Simulation summary

* Tl2ZrBr6, (001) film, about 12 Å thick (on the ordered crystal's own axes): TM electron affinity 3.93 eV
* HgVO3 (P-1), 2D form, 1-layer: r²SCAN+D3(BJ) electron affinity 5.41 eV
* SrCuCo2F8(010) (Cmmm), 10.8 Å thin film: r2SCAN electron affinity 5.64 eV
* BaWN3(010) (C2/m), 3.9 Å thin film: r²SCAN+D3(BJ)+SOC electron affinity 1.77 eV
* ZnInAsSe(11-20) (R3m), 16.7 Å thin film: HSE06 electron affinity 4.03 eV
* scandium thiophosphate (ScPS4), tin substitutional on scandium in a sheet, 1 out of 6: HSE06 (remark: doubtful) electron affinity 5.38 eV
* AlP (P42/mnm), (001) surface, 7.8 Å film: PBEsol+D3(BJ) electron affinity 3.93 eV
* Pt2Se3Te (P2/m), 2D form, 1-layer: rVV10 electron affinity 4.96 eV
* AsP (C2/m), 2D form, 3-layer-thick film: rVV10 electron affinity 4.53 eV
* MgCd2O3(010) (Cc), 15.6 Å thin film: HISS electron affinity 3.97 eV
* Sc2In2GaN5(010) (Immm), 6.8 Å thin film: PBEsol electron affinity 3.58 eV
* calcium metavanadate (CaV2O6) (C2/c), (001) surface, 8.3 Å thin film: MS-PBEl electron affinity 3.81 eV
* Pb2SSe(110) (I4_1/amd), 8.5 Å thin film: r2SCAN electron affinity 3.26 eV
* Na2LiCoH6 (Fm-3m), (110) surface, 4.9 Å film: PBEsol electron affinity 1.98 eV
* NaCoNi2O6(100) (C2/m), 9.3 Å thin film: r²SCAN+rVV10 electron affinity 6.42 eV
* TlMnSbI6 (P312), (11-20) surface, 15.0 Å film: PBEsol electron affinity 4.07 eV
* MgS2(11-20) (R-3m), 3.9 Å thin film: r2SCAN electron affinity 3.79 eV
* ZnTiO3 (Cmc21), (010) surface, 13.7 Å film: OFR2 electron affinity 3.47 eV
* Ag3MnF7(010) (Cm), 7.1 Å thin film: PBEsol electron affinity 5.59 eV
* SnZrS3(010) (Pnma), 3.7 Å thin film: PBEsol electron affinity 4.39 eV
* tin sesquiselenide (Sn2Se3) (R-3c), (0001) surface, 6.5 Å thin film: HSE06 (remark: doubtful: this k-mesh is coarse for a metal) electron affinity 4.22 eV
* Ni2SeS3, 2D form: HISS electron affinity 5.13 eV
* Mg2Ta2O7 (P-1), (010) surface, 5.1 Å film: HSE06 electron affinity 2.21 eV
* FeBi2SnO6(010) (P2_1/c), 9.0 Å thin film: HSE12s electron affinity 2.96 eV